DFT results

According to r²SCAN+rVV10, Fm-3m TbAs(100) on P-3m1 CaMg2Bi2(0001) (remark: this method failed a lab check: work of separation) has a work of separation per unit area of 1.01 J m⁻².